Simulation summary

Mg2Zn2S3Te (No. 65), lattice parameters set to Mg2Cd2S3Te values; PBEsol; lowest optical phonon at the zone centre (negative if imaginary): -128.5 cm⁻¹
BaSr2CaO4 (No. 65); r2SCAN; volume: 17.2 Å³ per atom
YSc4InN6 (Pmmm); LDA; formation energy: -1.92 eV per atom
CaRhN (P4/mmm); r2SCAN+D3(BJ)-ATM; density of states within about 0.4 eV of the Fermi level: 0.437 states/eV per atom
B19 TiAu, under biaxial strain of -1% in the (100) plane; HSE06; magnetic moment: 0.65 μB per atom
Y2TeSe (R3m), -0.75% uniaxial strain along [11-20]; PBEsol; density of states within about 0.2 eV of the Fermi level: 0.199 states/eV per atom; energy relative to the unstrained cell: 0.404 meV/atom; uniaxial stress, positive in tension: -0.638 GPa
potassium aluminum molybdate (No. 164); LC-ωPBE; theoretical smallest direct gap: 11.32 eV
Al8NP7 (P-4m2); optB88-vdW; hole mass (harmonic mean over directions): 0.514 m_e
zirconium molybdate (No. 12); r2SCAN+D3(BJ) (remark: without LO-TO splitting); highest zone-center phonon: 998 cm⁻¹
Ti3Ge (No. 139); r2SCAN; lowest optical phonon at the zone centre (negative if imaginary): 177.8 cm⁻¹; resistivity from phonons at 300 K (in the basal plane): 42.92 μΩ cm; resistivity from phonons at 300 K (along c): 66.01 μΩ cm; electron-phonon coupling constant λ: 0.549; electrons' mean free path at 300 K: 2.869 nm
Mg2InNbO6 (No. 146); MACE-MPA-0 (machine-learned potential); shear modulus (Hill average): 71.81 GPa; Young's modulus (Hill average): 185.9 GPa; elastic constant C11: 263.7 GPa; elastic constant C12: 112.7 GPa; elastic constant C13: 92.63 GPa; elastic constant C33: 238.7 GPa
Al2B3N5 (I-4m2), -1% biaxial strain in the (100) plane; HSE06; volume: 7.4 Å³ per atom
Zn4SbPN6 (No. 8); r2SCAN; hole mass (harmonic mean over directions): 0.863 m_e
NaBaSF (P4/nmm), +1.2% uniaxial strain along [001]; PBEsol+D3(BJ); volume: 21.4 Å³ per atom
BaLaGa2O6 (No. 225); r2SCAN; volume: 12.2 Å³ per atom
Sc2LiCuO4 (No. 166), SL with (m, n) = (1, 1); HSE06; density: 3.672 g/cm³; mean distance to the nearest neighbour: 1.879 Å; lattice constant a: 3.213 Å; lattice constant c: 34.04 Å; mean distance from Cu to its 2 nearest neighbours: 1.838 Å; mean distance from Li to its 2 nearest neighbours: 1.762 Å